DFT results

* tetragonal Zn3Cu2Pt (space group P4/mmm): PBEsol lowest optical phonon at the zone centre (negative if imaginary) 77.26 cm⁻¹
* cubic HgAlSc2 (space group Fm-3m), lattice parameters set to Sc2AlIn values: PET-OMat-S (machine-learned potential) lowest optical phonon at the zone centre (negative if imaginary) 107.0 cm⁻¹
* gamma-Mg2SiO4, -2.4% isotropic strain within the (001) plane: r2SCAN lowest optical phonon at the zone centre (negative if imaginary) 206.1 cm⁻¹, mean electronic relative permittivity 2.889, long-wavelength refractive index (mean over directions) 1.700, birefringence (extraordinary less ordinary index) 0.016 [measured: unstrained Mg2SiO4 (forsterite): refractive index 1.67 (at 589 nm, single value for birefringent crystal); unstrained Mg2SiO4 (forsterite, Pnma): size of the birefringence 0.035 (at 589 nm)]
* Cu2HgTiSSe3 (space group Cm), +3% shear strain between [001] and [010]: r2SCAN lowest optical phonon at the zone centre (negative if imaginary) 34.45 cm⁻¹
* orthorhombic ordered Cd0.5Mg0.5S (space group Pmn2_1): PBEsol lowest optical phonon at the zone centre (negative if imaginary) 49.74 cm⁻¹, mean electronic relative permittivity 5.058, long-wavelength refractive index (mean over directions) 2.249
* tetragonal SnAgMg6 (space group P4/mmm): HSE06 lowest optical phonon at the zone centre (negative if imaginary) 63.52 cm⁻¹
* 1T-HfS2 (space group P-3m1), at 4 GPa: rev-vdW-DF2 lowest optical phonon at the zone centre (negative if imaginary) 160.6 cm⁻¹, mean lattice thermal conductivity at 300 K 15.41 W/(m K), lattice thermal conductivity across the c axis at 300 K 19.66 W/(m K), lattice thermal conductivity along the c axis at 300 K 6.898 W/(m K), mean lattice thermal conductivity at 300 K with a single isotope of each element 15.59 W/(m K)
* V6WPt (space group I4/mmm): HSE06 lowest optical phonon at the zone centre (negative if imaginary) 128.4 cm⁻¹
* L12 TiIr3 (space group Pm-3m), +1% biaxial strain in the (111) plane: r2SCAN lowest optical phonon at the zone centre (negative if imaginary) 122.3 cm⁻¹
* gamma-InSe (space group R3m), under +3.38% shear between [1-100] and [11-20]: r2SCAN+D3(BJ) lowest optical phonon at the zone centre (negative if imaginary) 40.15 cm⁻¹
* tetragonal PbGeP2 (space group I-42d): PBEsol lowest optical phonon at the zone centre (negative if imaginary) 45.93 cm⁻¹
* rhombohedral VSrF6 (space group R-3m): AM05 lowest optical phonon at the zone centre (negative if imaginary) -34.21 cm⁻¹